DFT results

Task: estimate the PBEsol on rescaled r2SCAN geometries result for a free-standing 0.73 nm thick (100) film of PtAl (P213) (6 atomic layers, both faces Al/Pt-terminated and cut 0.92 Å above the next Al/Pt layer, with 4.2 Cl atoms/nm² adsorbed in an ordered layer on the top face) (remark: not checked against measurements).
Answer: energy of adsorption per chlorine atom from 1/2 Cl2, negative when bound, neglecting zero-point vibrations -2.03 eV